Simulation summary

Compound, Space group, System, Theory, Remark, Result
PS3F, "Pc, No. 7", -, PBEsol+D3(BJ), -, hole effective mass (harmonic mean over directions) 1.442 m0
C30H18, "C2/c, No. 15", -, r2SCAN+D3(BJ), -, hole effective mass (harmonic mean over directions) 1.639 m0
Fr4AgBr3, "Cmmm, No. 65", -, TASK, doubtful, hole effective mass (harmonic mean over directions) 2.674 m0
C4H5N3O2, "P1, No. 1", +1.5% uniaxial strain parallel to [100], r2SCAN+rVV10, -, hole effective mass (harmonic mean over directions) 1.392 m0
C9H7N3OTe, "P-1, No. 2", -, PBEsol+D3, -, hole effective mass (harmonic mean over directions) 2.368 m0
Al3AsS3, "Cm, No. 8", -, GGA-PBEsol, doubtful, hole effective mass (harmonic mean over directions) 0.592 m0
C5RuSe5, C2/c, at 4 GPa, r2SCAN+rVV10, -, hole effective mass (harmonic mean over directions) 0.934 m0
WPbO4, "P2_13, No. 198", with the lattice vectors of WSnO4, r2SCAN+rVV10, -, hole effective mass (harmonic mean over directions) 4.297 m0
C8H8N18O8, P-1, -, N12, -, hole effective mass (harmonic mean over directions) 5.868 m0
orthorhombic cadmium diphosphide, -, ε_biax = +1% in the (100) plane, r2SCAN meta-GGA, -, hole effective mass (harmonic mean over directions) 0.582 m0; E_strain 1.214 meV per atom; half-trace of the in-plane stress tensor (compression negative) 0.955 GPa
ordered Pb3Mo0.5W1.5O9, "R3, No. 146", -, r2SCAN meta-GGA, -, hole effective mass (harmonic mean over directions) 1.240 m0
ScInS2, "P6_3/mmc, No. 194", ε_biax = +1% in the (10-10) plane, r2SCAN meta-GGA, -, hole effective mass (harmonic mean over directions) 0.308 m0; E_strain 1.554 meV per atom; half-trace of the in-plane stress tensor (compression negative) 1.089 GPa